Simulation summary

We ran r2SCAN+rVV10 on Pb2YSbO6 [C2/c] and found that its net moment is 0.00 μB per atom. When tetragonal Ga2AsSe [No. 123] is calculated with r2SCAN, the net moment is 0.00 μB per atom.